Calculated properties

A Mg_{Si} center in zinc blende SiC (3C polytype, charge -1, spin 1/2, about C3v symmetry, nucleus: C with 4 Si at 1.88 to 1.89 Å, 2.89 Å from the atom with the most spin, mean of 3 alike) was studied in HSE, where its carbon-13 contact hyperfine coupling equals 13.9 MHz, its ¹³C anisotropic hyperfine parameter b (A∥ = a + 2b) equals 5.71 MHz, its atomic spin population (Voronoi partitioning) equals 0.051 electrons, its s-orbital spin population in the atom's PAW sphere equals 0.003 electrons and its atomic p spin population ρp (PAW sphere) equals 0.030 electrons.
Within PBEsol on HSE06 geometries, the (Al_{C} + S_{C}) complex in diamond (C) (charge 0, spin 1/2, about Cs symmetry, nucleus: C with 4 C at 1.53 to 1.55 Å, 3.02 Å from the atom with the most spin, mean of 2 alike) is found to have a carbon-13 contact hyperfine coupling of 16.7 MHz, a ¹³C anisotropic hyperfine parameter b (A∥ = a + 2b) of 0.59 MHz and an atomic spin population (Voronoi partitioning) of 0.005 electrons.